crystal  system  theory  result
gaseous HfF4(SMe2)  name: (dimethyl sulfide)tetrafluorohafnium  ωB97X-D3(BJ)  Hf–F interatomic distance (central atom to ligand) 1.926 Å; distance between Hf and S 2.761 Å; θ_min(F–Hf–F) 100 degrees; max. bond angle F-Hf-F 121 degrees; smallest ∠(F–Hf–S) 79 degrees; largest ∠F–Hf–S 178 degrees
gaseous HfF(NMe2)2⁻  singlet, anion of: bis(dimethylamido)fluorohafnium  ωB97X-D3(BJ)  distance between Hf and F 1.959 Å; Hf–N interatomic distance (central atom to ligand) 2.074 Å; bond angle ∠(F–Hf–N) 123 degrees; N-Hf-N bond angle 114 degrees
gaseous HfF4(NH2Me)  -  PBE0-D3(BJ)  d_Hf-F (central atom-ligand bond) 1.912 Å; d_Hf-N (central atom-ligand bond) 2.406 Å; q(Hf) of the central atom, IAO 1.91 e; QTAIM charge on the central Hf 2.82 e
gaseous HfF2  -  PBE0-D3(BJ)  d_Hf-F (central atom-ligand bond) 1.872 Å; q(Hf) of the central atom, IAO 0.95 e; QTAIM charge on the central Hf 1.47 e